DFT results

At the PBE level, Sn2GeSe3 (space group P-3m1) shows a mean atomic volume of 26.0 Å3/atom.
At the PBEsol level, ordered CdIn$_{0.5}$Ga$_{1.5}$O$_{4}$ (space group R$\bar{3}$m) shows a Hill-averaged shear modulus G$_{H}$ of 53.99 GPa, a Hill-averaged Young's modulus of 145.6 GPa, an elastic constant C$_{11}$ of 235.8 GPa, an elastic constant C$_{12}$ of 114.0 GPa and an elastic constant C$_{13}$ of 112.8 GPa.
According to r2SCAN, LiAgB$_{2}$C$_{2}$ (space group P$\bar{3}$m1) has a frequency of the lowest Γ-point optical mode (negative values denote imaginary frequencies) of -93.51 cm-1.
According to PBEsol, ordered Cs$_{0.6}$Rb$_{0.4}$Br$_{0.4}$I$_{0.6}$ (space group I4/mmm) has an a-axis length of 5.193 Å, a unit-cell parameter c of 36.72 Å, a density of 3.723 g/cm³, a ⟨d$_{NN}$⟩ of 3.591 Å, a minimum first-shell coordination distance d$_{min}$ of Rb of 3.508 Å and a longest Rb–neighbour distance in the first coordination sphere of 3.792 Å.
According to PBE, CaMgAsBr (space group Pmm2) (pressurized to 3 GPa) has a mean atomic volume of 24.0 Å3/atom.
According to PBE, W$_{2}$MoO$_{9}$ (space group Cmmm) has a formation energy from the elements of -2.05 eV per atom.
According to PBEsol, YNi$_{2}$B$_{2}$C (space group I4/mmm) (-1% equibiaxial strain in (001)) has a density of states within about 0.2 eV of the Fermi energy of 0.504 states/eV per atom.
According to r2SCAN, InBBi2 (space group R3m) has a density of 8.243 g/cm³, a ⟨d$_{NN}$⟩ of 2.551 Å, an a-axis length of 3.647 Å, a unit-cell parameter c of 28.51 Å and an average first-shell bond length around the Bi site of 2.330 Å.